Simulation summary

RbTl2UBr8 (space group P2/m)
functional: HSE06 hybrid DFT
theoretical least direct gap: 1.63 eV